Simulation summary

Zn5Hg3S6Se2 (P3m1), neutral vacancy on the mercury sublattice (site 1 of 3), 48-atom cell, from the pure elements by MACE-MPA-0 (machine-learned potential) → ΔEf 1.36 eV
In3Ag7 (P-1), neutral vacancy on the silver sublattice (site 4 of 4), 30-atom cell by PBEsol → density of electronic states g(E) within roughly 0.4 eV on either side of the Fermi level 0.292 states/eV per atom